Computed values

| Compound | Space group | Case | Functional | Remark | Result |
|---|---|---|---|---|---|
| the reaction Ti(CH3)Cl3* + SiI3* → Ti(CH3)Cl2* + SiClI3* on Si-terminated C49-TiSi2(021) (axes a < c < b) | - | - | harmonic transition-state theory on optB88-vdW//rev-vdW-DF2 | the same calculation in rev-vdW-DF2 missed its lab check on barriers; the surface itself rearranges; DFT didn't follow the whole path | log10 kb (s⁻¹ per site, unit coverages) at 300 °C 12.3 |
| reaction Mo((CH3)3CN)(N(CH3)2)2* → Mo(N(CH3)2)2* + (CH3)3CN* on Mo/Si-terminated tetragonal MoSi2(110) | - | - | rev-vdW-DF2 | this method missed its lab check | ETS − EIS, with the adsorbed reactant as initial state 1.15 eV |
| α-cristobalite SiO2(101) with 4.9 Si-CH3 per nm² | - | etch step (*O)3Si(CH3) + HF(g) + H2O(g) → (*O)2SiF(CH3) + *OH + H2O(g) (HF breaking the Si-O back bond, with H2O as the proton's relay), 1.63 nm² cell | HSE06-D3(BJ)//r2SCAN+rVV10 | not checked against measurements | total binding energy of the two coadsorbed reactants relative to the free molecules and surface (negative if bound) -0.84 eV; ΔE (separated reactants → separated products) 0.62 eV; ΔE on going from isolated reactants to isolated products at the preferred site among those tested -0.35 eV; ΔE_rxn from isolated reactants to adsorbed products (before desorption) 0.47 eV |
| amorphous oxide with a metal composition of In:Ga:Zn = 2:1:3 | - | O atom (bonded to 1 In and 3 Zn; 3.05 Å from the defect) at interstitial H (charge +1; as a hydroxyl; nearest metals In at 2.4 Å, Zn at 2.4 Å, Zn at 2.5 Å, Zn at 2.6 Å and Zn at 2.7 Å) | r2SCAN | such values missed their lab check; a learned potential made the glass; the sign means little, as η is near 1 | nuclear quadrupole coupling constant C_Q of ¹⁷O -2.28 MHz; asymmetry parameter η of the electric field gradient tensor 0.95 |
| an adatom of Co on free-standing monolayer 1T-SnS2 | - | - | HSE06 | the adatom has sunk in, nearly as a split interstitial; such values missed their lab check | (0/+1) CTL above the VBM 1.69 eV; (0/+1) CTL below the CBM 0.83 eV; (+1/0) transition level referenced to vacuum -5.75 eV |
| indium gallium oxide (amorphous, 1 In per 5 Ga) | - | In atom (with a share of the trapped electrons; neighbours O at 2.19, 2.22, 2.32 and 2.33 Å; nearest metal Ga at 2.78 Å; 2.63 Å from the defect) at interstitial H (charge -1; as a hydroxyl; nearest metals Ga at 2.4 Å, In at 2.6 Å, Ga at 2.7 Å, Ga at 2.9 Å and Ga at 2.9 Å) | r2SCAN | a learned potential made the glass; metals trap two of the electrons, and in HSE06 such forms are almost never as stable as charge +1 | additional s electron count in the atom's sphere compared with its defect-free value 0.20 |
| a-InGaZnO (In:Ga:Zn = 2:2:1) with one O atom replaced by Cl | - | - | DD-PBE0 | a learned potential made the glass; not checked against measurements; a lower hop is often missed; one hop doesn't show how mobile it is; the sites that gave a value needn't be typical | spread (standard deviation) across sites of the lowest one-hop diffusion barrier of Cl, charge +1 0.50 eV |
| 4H-carborundum | - | (B_C–Cl_C) defect complex, 4H host, one h and one k site of the C sublattice, +1 charge state, spin-1/2, near-Cs symmetry | DD-PBE0 on HSE06 geometries | - | total boron spin population 0.00 electrons; total carbon spin population 0.30 electrons; total chlorine spin population 0.02 electrons; total silicon spin population 0.69 electrons |
| zirconium(III) nitride | Fm-3m, no. 225 | (100) biaxial tension, equal in-plane strains, zero out-of-plane normal stress | r2SCAN | past the first instability in r2SCAN | ρv² of the softest acoustic branch as q → 0 (ε_biaxial = 10%) 47.2 GPa; ρv² of the softest acoustic branch as q → 0 (ε_biaxial = 12%) 20.2 GPa |
| thermal-mode ALD of Mo5Si3, step 1 Mo(C6H6)2, step 2 SiH4, step 3 H2, on the Si-terminated Mo5Si3(110) growth surface | - | doses: 10 Pa for 2 s then 100 Pa for 10 s then 100 Pa for 10 s, with 5 s purges | a mean-field microkinetic model on RPBE//rev-vdW-DF2 (worse than guessing on published processes) | this model missed its lab check; the model has no sink for the precursor's carbon, so any that stays limits growth; no growth of Mo5Si3; that may be false, as this functional puts deposition too far uphill | net Mo gain per ALD cycle at a substrate temperature of 100 °C 0.00 atoms/nm²; net Si gain per ALD cycle at a substrate temperature of 100 °C 0.00 atoms/nm²; net Mo gain per ALD cycle at a substrate temperature of 200 °C 0.00 atoms/nm²; net Si gain per ALD cycle at a substrate temperature of 200 °C 0.00 atoms/nm²; net Mo gain per ALD cycle at a substrate temperature of 300 °C 0.00 atoms/nm²; net Si gain per ALD cycle at a substrate temperature of 300 °C 0.00 atoms/nm² |
| clean cubic TaN(100) in a distorted geometry | - | Ga atom (bonded to 3 C, and to N of the surface) of intact adsorbed GaMe3, θ = 0.65 nm⁻² | r2SCAN ΔSCF on r2SCAN+rVV10 geometries | not checked against measurements; the thin slab distorts; the surface is metastable, as it has a lower form; the slab is probably too thin, so it may be 0.4 eV off | work-function-corrected Ga 2p3/2 core-level shift relative to Ga bonded to 3 C in gaseous GaMe3 (adsorbate-free surface Φ added) -2.17 eV; initial-state part of the Ga 2p3/2 shift (relative to Ga bonded to 3 C in gaseous GaMe3, after adding the adsorbate-free surface's work function) 0.22 eV; final-state (screening) part of the Ga 2p3/2 shift (relative to Ga bonded to 3 C in gaseous GaMe3, after adding the adsorbate-free surface's work function) -2.39 eV |
| W on Hf's site near the interface of amorphous HfO2 on monolayer WSe2 | - | 5.9 Å into the amorphous HfO2 from interface 1, at a site bonded to 7 O | HSE06+D3(BJ) | one site in one model; this method missed its lab check; includes rebonding | vertical +1→0 CTL above the VBM of 1L WSe2 1.73 eV; relaxation energy after the vertical transition from charge +1 to 0 1.14 eV; vertical 0→+1 CTL above the VBM of 1L WSe2 -0.39 eV; relaxation energy after the vertical transition from charge 0 to +1 0.98 eV; configuration coordinate displacement ΔQ for the +1/0 transition 16.6 amu^½ Å |